Computed values

When triclinic SnGeSi₂O₈ in P1 is calculated with SevenNet-0 (machine-learned potential) (remark: doubtful: the cell and its end members may not have kept one structure), the energy of mixing from GeSiO4 and SnSiO4 in the P21 structure is 0.302 meV/atom.